{"formula": "chalcopyrite MgGeP2 (110) surface", "case": "film 6.2 angstroms in thickness", "xc": "PBEsol", "remark": "doubtful: it includes the strain energy of another functional's geometry", "surface energy [J/m2]": 0.84}
{"formula": "beta-PtI2 (110) surface", "case": "film 10.3 angstroms in thickness", "xc": "r2SCAN", "remark": "doubtful: it includes the strain energy of another functional's geometry", "surface energy [J/m2]": 0.27}
{"formula": "monoclinic TaNO (100) surface", "sg": "C2/m", "case": "film 18.7 angstroms in thickness", "xc": "PBE", "remark": "doubtful: it includes the strain energy of another functional's geometry", "surface energy [J/m2]": 0.95}
{"formula": "TiO2(B)", "case": "(100) surface, film 11.6 angstroms in thickness", "xc": "LAK", "remark": "doubtful: it includes the strain energy of another functional's geometry", "surface energy [J/m2]": 1.62, "expt.": "TiO2 (rutile, P42/mnm): mean surface energy = 2.2 J/m² (surface enthalpy)"}
{"formula": "orthorhombic CoNiSi2 (110) surface", "sg": "Pmm2", "case": "film 6.5 angstroms in thickness", "xc": "LDA", "remark": "doubtful: it includes the strain energy of another functional's geometry", "surface energy [J/m2]": 1.66}
{"formula": "insoluble anhydrite (CaSO4)", "case": "(001) surface, film 14.0 angstroms in thickness", "xc": "PET-OMAD-S (machine-learned potential)", "surface energy [J/m2]": 0.35}
{"formula": "cubic MgAg2Al (110) surface", "sg": "Fm-3m", "case": "film 4.6 angstroms in thickness", "xc": "PBE", "surface energy [J/m2]": 0.73}
{"formula": "rhombohedral ordered MnS0.5Te0.5 (11-20) surface", "sg": "R3m", "case": "film 4.2 angstroms in thickness", "xc": "PBE", "surface energy [J/m2]": 0.27}
{"formula": "rhombohedral CdPb (11-20) surface", "sg": "R-3m", "case": "film 11.8 angstroms in thickness", "xc": "LDA", "remark": "doubtful: it includes the strain energy of another functional's geometry", "surface energy [J/m2]": 0.50}
{"formula": "rhombohedral NaBiF4 (11-20) surface", "sg": "R-3m", "case": "film 4.0 angstroms in thickness", "xc": "rSCAN", "remark": "doubtful: it includes the strain energy of another functional's geometry", "surface energy [J/m2]": 0.26}
{"formula": "hexagonal TiS (10-10) surface", "sg": "P63/mmc", "case": "film 13.8 angstroms in thickness", "xc": "LDA", "surface energy [J/m2]": 1.49}
{"formula": "wurtzite CdS (11-20) surface", "sg": "P63mc", "case": "film 8.4 angstroms in thickness", "xc": "PBE", "surface energy [J/m2]": 0.31}
{"formula": "hexagonal ordered NiSb0.5As0.5 (11-20) surface", "sg": "P-6m2", "case": "film 5.6 angstroms in thickness", "xc": "r2SCAN", "remark": "doubtful: it includes the strain energy of another functional's geometry", "surface energy [J/m2]": 1.09}
{"formula": "CdHgSSe", "sg": "P3m1", "case": "(11-20) surface, 4.2 Å film", "xc": "r2SCAN", "surface energy [J/m2]": 0.23}
{"formula": "η-AuSn4 (001) surface", "sg": "Ccce", "case": "film 6.7 angstroms in thickness", "xc": "revPBE", "surface energy [J/m2]": 0.43}
{"formula": "HfSnO4", "sg": "Cmmm", "case": "(010) surface, 10.2 Å film", "xc": "SevenNet-l3i5 (machine-learned potential)", "surface energy [J/m2]": 1.22}